Computed values

* ReS2TaTe2 [#156], +1.5% biaxial strain parallel to (0001), zero out-of-plane strain: PBE+D3(BJ) average nearest-neighbor distance ⟨d_NN⟩ 2.540 Å, minimum distance from Ta to its nearest neighbors 2.474 Å, maximum first-shell Ta–neighbour separation r_max 2.779 Å
* AgAl3Ni [#156], +3.6% biaxial strain parallel to (0001), zero out-of-plane strain: DFT-PBE average nearest-neighbor distance ⟨d_NN⟩ 2.494 Å, minimum distance from Al to its nearest neighbors 2.373 Å, maximum first-shell Al–neighbour separation r_max 3.023 Å
* ordered HfS1.2Se0.8 [#156], +2% biaxial strain parallel to (0001), zero out-of-plane strain: PBE+D3(BJ) average nearest-neighbor distance ⟨d_NN⟩ 2.600 Å, minimum distance from S to its nearest neighbors 2.553 Å, maximum first-shell S–neighbour separation r_max 2.568 Å
* Rb3Sb [P63/mmc], on the lattice of K3Sb: DFT-r2SCAN average nearest-neighbor distance ⟨d_NN⟩ 3.531 Å, mean first-shell distance ⟨R⟩ for the Rb site 3.851 Å
* Hf2Ti2VN5 [C2/m], +2% biaxial strain in the (001) plane, other dimensions held: DFT-r2SCAN average nearest-neighbor distance ⟨d_NN⟩ 2.099 Å, minimum distance from Hf to its nearest neighbors 2.122 Å, maximum first-shell Hf–neighbour separation r_max 2.294 Å
* ordered Cd0.25Zn0.75O [#6], +2% uniaxial deformation along [010], cell otherwise fixed: DFT-PBEsol average nearest-neighbor distance ⟨d_NN⟩ 2.003 Å, minimum distance from Cd to its nearest neighbors 2.163 Å, maximum first-shell Cd–neighbour separation r_max 2.219 Å
* ordered HfSn0.5Si0.5O4 [#119], -4.5% biaxial strain parallel to (110), zero out-of-plane strain: DFT-r2SCAN average nearest-neighbor distance ⟨d_NN⟩ 1.784 Å, minimum distance from Sn to its nearest neighbors 1.858 Å, maximum first-shell Sn–neighbour separation r_max 1.858 Å
* Co2CuInO4 [#12], +2% biaxial strain parallel to (001), zero out-of-plane strain: DFT-PBEsol average nearest-neighbor distance ⟨d_NN⟩ 1.965 Å, minimum distance from Cu to its nearest neighbors 2.118 Å, maximum first-shell Cu–neighbour separation r_max 2.118 Å
* ordered Sc0.8In0.2N [#87], -2.4% biaxial strain parallel to (100), zero out-of-plane strain: DFT-PBE average nearest-neighbor distance ⟨d_NN⟩ 2.183 Å, minimum distance from Sc to its nearest neighbors 2.160 Å, maximum first-shell Sc–neighbour separation r_max 2.300 Å
* AlCl3, sheet, +2% biaxial strain in its plane: DFT-PBE average nearest-neighbor distance ⟨d_NN⟩ 2.362 Å, vertical distance between the top and bottom atoms 2.665 Å, minimum distance from Cl to its nearest neighbors 2.362 Å, maximum first-shell Cl–neighbour separation r_max 2.362 Å
* Co [#227]: DFT (LDA) average nearest-neighbor distance ⟨d_NN⟩ 2.361 Å, lattice constant a 6.313 Å, minimum pair distance r_min around Co sites 2.232 Å
* F2Sr [#62], sheared by +1.2% between the [001] and [010] axes: DFT-PBE average nearest-neighbor distance ⟨d_NN⟩ 2.489 Å, minimum distance from F to its nearest neighbors 2.470 Å, maximum first-shell F–neighbour separation r_max 2.631 Å